Simulation summary

BEEF-vdW predicts that Ir<sub>2</sub>Rh<sub>2</sub>Zn<sub>2</sub>AlIn (P-42m) has a ΔH<sub>mix</sub> relative to IrRhZnAl (P-43m) and IrRhZnIn (P-43m) of 25.95 meV atom⁻¹.